OsEu2H5 (I4mm) was studied in r2SCAN, where its net magnetic moment μ equals 0.00 μ_B/atom.